C8H8N18O8 (space group #2) by r2SCAN+rVV10 -> C11 48.0 GPa, C12 17.9 GPa, C13 9.1 GPa, C22 25.6 GPa, C23 19.8 GPa, C33 31.8 GPa
C6H3FeN2O5 (space group #15) by r2SCAN+rVV10 -> C44 19.1 GPa, C55 30.4 GPa, C66 25.9 GPa, C15 22.1 GPa, C25 -1.8 GPa, C35 29.1 GPa
Sr2AuGa (space group #38) by DFT-r2SCAN -> C44 19.8 GPa, C55 16.0 GPa, C66 13.4 GPa
C18H26N2O20Yb2 (space group #2) by r2SCAN+rVV10 -> C11 56.6 GPa, C12 13.9 GPa, C13 21.2 GPa, C22 20.5 GPa, C23 13.3 GPa, C33 36.3 GPa
La2RhAg (space group P21/m) by DFT-r2SCAN -> C46 1.7 GPa
Ca2LaS3 (space group #71) by DFT-r2SCAN -> C44 31.7 GPa, C55 67.0 GPa, C66 32.7 GPa
SrNi2O4 (space group #11) by r2SCAN+U -> C11 256 GPa, C12 65.7 GPa, C13 97.7 GPa, C22 256 GPa, C23 61.9 GPa, C33 207 GPa
La2CoCrO6 (space group #14) by r2SCAN+U -> C11 326 GPa, C12 130 GPa, C13 131 GPa, C22 294 GPa, C23 85.4 GPa, C33 313 GPa
C10H13BiCl2O2 (space group #2) by r2SCAN+rVV10 -> C45 -0.5 GPa, C46 0.1 GPa, C56 0.5 GPa
Y2CoAgC (space group P4/mmm) by DFT-r2SCAN -> C11 210 GPa, C12 41.1 GPa, C13 42.0 GPa, C33 283 GPa, C44 39.8 GPa, C66 37.6 GPa
C10H4N2S6 (space group #2) by r2SCAN+rVV10 -> C24 0.9 GPa, C25 -0.2 GPa, C26 -0.2 GPa, C34 -13.9 GPa, C35 2.0 GPa, C36 0.6 GPa
Mg2MnHfO6 (space group R3) by r2SCAN+U -> C15 -9.7 GPa
Sc2NiAuC (space group #123) by DFT-r2SCAN -> C11 248 GPa, C12 52.3 GPa, C13 91.3 GPa, C33 309 GPa, C44 52.0 GPa, C66 49.7 GPa
Sr2AgBi (space group Fm-3m) by r2SCAN+rVV10 -> C11 73.9 GPa, C12 16.8 GPa, C44 20.3 GPa
Li2PdP2O7 (space group #74) by DFT-r2SCAN -> C11 41.4 GPa, C12 21.6 GPa, C13 21.5 GPa, C22 156 GPa, C23 12.2 GPa, C33 32.0 GPa
Co2Pt (space group I41/amd) by DFT-r2SCAN -> C11 294 GPa, C12 167 GPa, C13 198 GPa, C33 314 GPa, C44 140 GPa, C66 127 GPa